Measurements on TiO2 (P42/mnm) find a band gap of 3.0 eV (rutile). We ran HSE03 on rutile titanium dioxide and found that its calculated band gap is 3.10 eV.